DFT results

Q: What does optB86b-vdW give for a lead substitutional on magnesium in MgWPt2 (space group P4/mmm) (on 1 of 8 sublattice sites) (remark: doubtful: it includes the strain energy of another functional's geometry)?
A: The substitutional energy is 2.04 eV.

Task: estimate the PBEsol result for the (11-20) surface of CoCuSn2 (space group P-6m2) (6.0 Å film).
Answer: density of states N(E) averaged over approximately EF ± 0.2 eV 0.823 states/eV per atom, degree of spin polarisation around EF -28.85 % and largest local magnetic moment (spin contribution) 0.848 μ_B

Task: estimate the GFN1-xTB (tight binding) result for zirconium diselenide (ZrSe2) (space group P4/nmm).
Answer: theoretical energy separation between the highest filled and lowest empty states 0.172 eV

Q: What does r2SCAN give for ZrTi5 (space group P-62m)?
A: The volume per atom is 18.3 Å³ per atom.

Q: What does HSE06 give for Ti3WAl2C2 (space group P3m1)?
A: The density of states N(E) averaged over approximately EF ± 0.4 eV is 0.275 states/eV per atom.

Q: What does PBEsol give for RhPdGa (space group I4mm)?
A: The formation energy per atom is -0.47 eV atom⁻¹.

Task: estimate the HSE06 result for neutral interstitial zirconium in Zr6MnIn2 (space group P-62m) (supercell size: 27 atoms).
Answer: density of states N(E) averaged over approximately EF ± 0.4 eV 0.716 states/eV per atom

Task: estimate the HSE06 result for the (10-10) NiIn6Bi2 surface (space group P-62m) (film thickness 6.9 Å).
Answer: theoretical band-gap energy 0.00 eV